the gas-phase dissociative ionization e⁻ + GaF(OH)2 → GaF(OH) + OH⁺ + 2 e⁻ by r²SCAN-D4//ωB97X-D3(BJ) (remark: not checked against measurements) -> minimum energy thermochemically required for the reaction at 0 K 17.10 eV
electron-impact fragmentation of WO2H2 gas into the cation W(O)H2⁺ and the atomic anion O⁻ by ωB97M-V//ωB97X-D3(BJ) (remark: not checked against measurements) -> minimum energy thermochemically required for the reaction at 0 K 14.27 eV
gas-phase dissociative ionization e⁻ + ZrF4(NMe3) → ZrF4 + NMe3⁺ + 2 e⁻ by B2GP-PLYP-D3(BJ)//ωB97X-D3(BJ) (remark: not checked against measurements) -> minimum energy thermochemically required for the reaction at 0 K 8.95 eV
N⁺ production in the gas phase through e⁻ + NH → N⁺ + H + 2e⁻ by PBE0-D3(BJ)//ωB97X-D3(BJ) (remark: not checked against measurements) -> minimum energy thermochemically required for the reaction at 0 K 18.16 eV
appearance of H⁺ from gaseous SiH3(NSi2H6) under electron impact (co-products: SiH2(NSi2H6) + 2 e⁻) by B2GP-PLYP-D3(BJ)//ωB97X-D3(BJ) (remark: not checked against measurements) -> minimum energy thermochemically required for the reaction at 0 K 17.36 eV
the gas-phase dissociative electron attachment e⁻ + BH(CO) → B(CO)⁻ + H by CCSD(T)//ωB97X-D3(BJ) (remark: not checked against measurements) -> minimum energy thermochemically required for the reaction at 0 K 2.57 eV
the gas-phase ion-pair formation e⁻ + PbCl4 → PbCl3⁺ + Cl⁻ + e⁻ by r²SCAN-D4//ωB97X-D3(BJ) (remark: not checked against measurements) -> minimum energy thermochemically required for the reaction at 0 K 8.25 eV
gas-phase dissociative electron attachment e⁻ + n-Si4H10 → SiH3SiHSiH2SiH3⁻ + H, parent molecule: tetrasilane by B2GP-PLYP-D3(BJ)//ωB97X-D3(BJ) (remark: not checked against measurements) -> minimum energy thermochemically required for the reaction at 0 K 1.39 eV
gas-phase dissociative ionization e⁻ + SiMe(NCO) → Si(NCO)⁺ + CH3 + 2 e⁻ by r²SCAN-D4//ωB97X-D3(BJ) (remark: not checked against measurements) -> minimum energy thermochemically required for the reaction at 0 K 9.97 eV
gas-phase dissociative ionization e⁻ + GaMe(nPr) → GaMe⁺ + nPr + 2 e⁻ by ωB97M-V//ωB97X-D3(BJ) (remark: not checked against measurements) -> minimum energy thermochemically required for the reaction at 0 K 8.99 eV
gas-phase dissociative electron attachment e⁻ + AlH2(tBu) → AlH(tBu)⁻ + H by ωB97M-V//ωB97X-D3(BJ) (remark: not checked against measurements) -> minimum energy thermochemically required for the reaction at 0 K 2.45 eV
electron-impact fragmentation of TeOBr2 gas into the cation TeBr2⁺ and the atomic anion O⁻ by ωB97M-V//ωB97X-D3(BJ) (remark: not checked against measurements) -> minimum energy thermochemically required for the reaction at 0 K 10.50 eV